Computed values

Q: What does rev-vdW-DF2//r²SCAN+rVV10 give for the reaction Mg* + 2 HCl(g) + 2 N2H4(g) → Mg vacancy holding 2 H + MgCl2(N2H4)2(g) at a top Mg atom (originally bonded to 5 O) on MgO(100) at zero adsorbate coverage (surface unit cell of 1.41 nm²) (remark: not checked against measurements)?
A: The overall reaction energy per atom removed is -1.49 eV.

Q: What does PBEsol on HSE06 geometries give for the S_O defect in α-alumina (R3̄c) (charge +1, spin 1/2, about C2 symmetry, nucleus: Al with 5 O at 1.77 to 2.09 Å and 1 S at 2.28 Å, 2.28 Å from the atom with the most spin, mean of 2 alike) (remark: this charge is never the stable one)?
A: The quadrupole coupling eQVzz/h of ²⁷Al is -7.36 MHz and the net spin on the atom (in its Voronoi cell) is 0.015 electrons.

Q: What does ωB97X-D3(BJ) give for an intermediate in the gas-phase exchange of ligands between TaHI₄ and BH₃ to give TaH₂I₃ and BH₂I (singlet state, old and new bonds both present)?
A: The Ta-I distance (bond that the reaction breaks) is 2.85 Å, the Ta-I Mayer bond order (bond that the reaction breaks) is 0.58, the B-H distance (bond that the reaction breaks) is 1.27 Å, the B-H Mayer bond order (bond that the reaction breaks) is 0.60, the Ta-H distance (bond that the reaction forms) is 1.96 Å and the Ta-H Mayer bond order (bond that the reaction forms) is 0.33.

Q: What does PBEsol on rescaled r²SCAN geometries give for a free-standing 0.92 nm diameter [10-10] nanowire of Al₃Ir (P6₃/mmc) (wire stoichiometry Al₂₄Ir₈, 32 atoms in the 1D unit cell) (remark: partly reconstructed from the ideal cut)?
A: The density of states at the Fermi level is 0.386 states/(eV atom).

Task: estimate the HSE06 on r²SCAN geometries result for an O atom (bonded to 2 In and 2 Zn; 3.85 Å from the defect) at interstitial H (charge -1; as a hydroxyl; nearest metals Zn at 2.3 Å, Zn at 2.4 Å, In at 2.8 Å, Zn at 3.0 Å and In at 3.0 Å) in amorphous In-Zn oxide (In:Zn = 1:2) (remark: such values missed their lab check; a learned potential made the glass; it may ionize in a larger cell; metals trap two of the electrons, and in HSE06 such forms are almost never as stable as charge +1).
Answer: quadrupole coupling C_Q of ¹⁷O 3.39 MHz

Task: estimate the r²SCAN+rVV10 result for the reaction H2(g) + C2H5* → H* + C2H6(g) (exchange with a surface group; the molecule's H atom bonds to the surface group's C atom, and the rest of the molecule stays on the surface) at a surface Ga atom on otherwise clean GaN(11-20) (a neighbouring N bears H, 1.14 nm² cell).
Answer: Bader charge of the reacting C atom at the transition state -0.59 e

Q: What does r²SCAN on HSE06 geometries give for the Oᵢ-Ti_Zr complex in monoclinic zirconia (q = +1, S = 1/2, approximately C1 symmetry)?
A: The net spin on all the O atoms is 1.03 electrons, the net spin on all the Ti atoms is -0.01 electrons and the net spin on all the Zr atoms is -0.02 electrons.

Q: What does transition-state theory on ωB97M-V//r²SCAN+rVV10 give for the reaction O-BiCl2* + Sb(SiMe3)3 → O-BiCl(Sb(SiMe3)2)* + SiMe3Cl (ligand swap with a co-reactant; following O-H* + BiCl3 → O-BiCl2* + HCl; the grafted Bi is bonded to one O of the surface) on α-cristobalite SiO2(101) with 4.9 single silanols per nm² (1.63 nm² cell) (remark: not checked against measurements)?
A: The log10 of the rate constant of crossing the barrier in s⁻¹ (from the adsorbed state, 100 °C) is -0.2, the log10 of the rate constant of crossing the barrier in s⁻¹ (from the adsorbed state, 200 °C) is 2.4, the log10 of the rate constant of crossing the barrier in s⁻¹ (from the adsorbed state, 300 °C) is 4.1 and the log10 of the rate constant of crossing the barrier in s⁻¹ (from the adsorbed state, 400 °C) is 5.3.